DFT results

* barium metaniobate (space group Pbam, No. 55): r2SCAN phonon free energy F_ph(50 K) 63 meV atom⁻¹, phonon free energy F_ph(100 K) 61 meV atom⁻¹, phonon free energy F_ph(200 K) 51 meV atom⁻¹, phonon free energy F_ph(298 K) 32 meV atom⁻¹, phonon free energy F_ph(600 K) -61 meV atom⁻¹, phonon free energy F_ph(1000 K) -241 meV atom⁻¹